non-crystalline InGaZnO<sub>4</sub>, H atom (neighbours Ga at 1.67 Å (which has 4 O), Zn at 1.87 Å (3 O); nearest O at 2.54 and 2.58 Å) at an O vacancy holding one H (charge -1; as H on metal; the missing O was bonded to 1 In, 1 Ga and 2 Zn; nearest metals Ga at 1.7 Å, Zn at 2.0 Å, Zn at 2.4 Å, In at 3.1 Å and Ga at 3.2 Å) by LAK on r2SCAN geometries (remark: such values missed their lab check, which had only other elements; a learned potential made the glass; it may ionize in a larger cell; metals trap two of the electrons, and in HSE06 such forms are almost never as stable as charge +1) => C_Q (e²qQ/h) of ²H 0.065 MHz, asymmetry parameter η of the electric field gradient tensor 0.06
gaseous ZnCl2(CO), name: carbonyldichlorozinc by ωB97M-V//ωB97X-D3(BJ) => C(2p) character of the attached electron's orbital at the anion's equilibrium geometry 56 %, O(2p) character of the attached electron's orbital at the anion's equilibrium geometry 24 %, Cl(3p) character of the attached electron's orbital at the anion's equilibrium geometry 6 %, Zn(4s) character of the attached electron's orbital at the anion's equilibrium geometry 5 %, excess-electron orbital weight outside the occupied free-atom shells (relaxed anion) 7 %, r.m.s. radius of the attached electron's orbital in the geometry-optimised anion 1.8 Å
amorphous SiO<sub>2</sub> with 4.1 OH/nm², (cyclopentadienyl)tris(dimethylamido)hafnium adsorbed on a full inhibitor layer of pivalic acid (bound by tBuCOOH + OH* → C5H9O2* + H2O; 2.8 per nm²), less one molecule per cell,, 1.45 nm² cell by r2SCAN+rVV10 (remark: one patch of a glass that a learned potential made; the slab has a lower form) => shortest intermolecular H···H contact (molecule to inhibitor) 2.21 Å, elevation of the precursor's Hf above the highest non-hydrogen atom of the undisturbed layer -0.1 Å, sum of the Bader net atomic charges over the adsorbed molecule 0.02 e
La on Pt's site in free-standing monolayer 1T-PtSe2 by r2SCAN+rVV10 (remark: a lower bound, as the guest's own compounds aren't counted; not checked against measurements) => formation energy when neutral (Pt-rich, with La from double-hcp La) -2.82 eV, formation energy when neutral (Se-rich, with La from double-hcp La) -3.88 eV
bare ruthenium(0001), (cyclopentadienyl)tris(dimethylamido)hafnium adsorbed on a full inhibitor layer of acetic acid (bound by AcOH → C2H3O2* + ½ H2; 7.6 per nm²), 1.57 nm² cell by transition-state theory on optB88-vdW//r2SCAN+rVV10 (remark: not checked against measurements; with estimated vibrations) => log10 of the rate coefficient for molecular desorption in s⁻¹ at 150 °C 11.2, log10 of the rate coefficient for molecular desorption in s⁻¹ at 250 °C 12.7
gas-phase reaction of WF<sub>6</sub> with HN(CH<sub>3</sub>)<sub>2</sub> to form W(N(CH<sub>3</sub>)<sub>2</sub>)F<sub>5</sub> by proton transfer and HF elimination by ωB97X-D3(BJ) => r(W–F) of the reacting bond in the first reactant 1.84 Å, MBO of the reacting W–F bond in reactant 1 1.09, net charge on the W atom in reactant 1 by Hirshfeld partitioning 0.99 e, d(H–N) of the reacting bond in the second reactant 1.01 Å, Mayer bond order of the second reactant's reacting hydrogen–nitrogen bond 0.98
clean (110) surface of tungsten, N atom (in C8H22MoN4; bonded to 2 C and Mo, and to W of the surface; N-C 1.45 to 1.47 Å, N-Mo 2.20 Å, N-surface W 2.12 Å) of reacted Mo(NMe2)4 (split into C8H22MoN4 (on W) and 2 × H (on W)), coverage 0.88 per nm² by r2SCAN+rVV10 (remark: other products may be lower) => z coordinate relative to the highest non-hydrogen atom of the slab without adsorbate 2.2 Å
fcc rhodium monohydride by optB88-vdW//rev-vdW-DF2 (remark: not checked against measurements) => harmonic formation enthalpy at 298 K relative to solid Rh and gaseous H<sub>2</sub> at 1 bar 0.076 eV per atom
amorphous Ga-Zn oxide (Ga:Zn = 5:1), Ga atom (with a share of the trapped electrons; neighbours O at 1.86, 1.90 and 1.97 Å; nearest metal Zn at 2.46 Å; 3.35 Å from the defect) at interstitial H (charge -1; as a hydroxyl; nearest metals Ga at 2.3 Å, Zn at 2.8 Å, Ga at 3.0 Å, Ga at 3.1 Å and Ga at 3.1 Å) by LAK ΔSCF on r2SCAN geometries (remark: not checked against measurements; a learned potential made the glass; metals trap two of the electrons, and in HSE06 such forms are almost never as stable as charge +1; without the cell's charged background, about 0.2 eV higher per unit of positive charge) => Ga 2p XPS binding energy shift vs. the mean over Ga atoms in the defect-free film -0.87 eV
baddeleyite (zirconia), C<sub>O</sub>–C<sub>O</sub> complex, charge 0, at a 4-fold site of O and a 3-fold site of O, C1 symmetry, local vibrational mode: the only one, mainly a stretch of C-C by r2SCAN meta-GGA => fraction of the mode's kinetic energy on the other of the two defect C atoms 0.51, fraction of the mode's kinetic energy on one of the two C atoms of the defect 0.48
amorphous 2:1:1 indium-gallium-zinc oxide, O atom (bonded to 1 In and 2 Ga; 2.43 Å from the defect) at interstitial H (charge -1; as a hydroxyl; nearest metals Ga at 2.4 Å, Ga at 2.7 Å, In at 2.7 Å, Ga at 2.8 Å and Ga at 3.1 Å) by LAK on r2SCAN geometries (remark: such values missed their lab check; a learned potential made the glass; the structure isn't a minimum in HSE06; it may ionize in a larger cell; metals trap two of the electrons, and in HSE06 such forms are almost never as stable as charge +1) => ¹⁷O quadrupolar coupling constant C_Q 4.73 MHz
hydroxylated (0001) surface of α-Al<sub>2</sub>O<sub>3</sub> with a bridging OH density of 15.3 nm⁻², Cl atom (in Cl3HMoO; bonded to Mo; one of 3 alike) of the adsorbed product of the step O-MoCl4* + H2O → O-MoCl3(OH)* + HCl (earlier: MoCl5 binds at O-H and loses Cl as HCl), coverage 0.73 per nm² by r2SCAN on r2SCAN+rVV10 geometries (remark: the product may have lower forms) => ground-state Bader charge of Cl -0.50 e, Cl Bader charge (core-hole state, incl. hole charge) 0.10 e, number of electrons gained by the adsorbate on core-hole formation from Bader analysis, which overestimates the charge transfer 0.19, range of initial-state Cl 2p3/2 core-level shifts among like atoms (max − min) 0.31 eV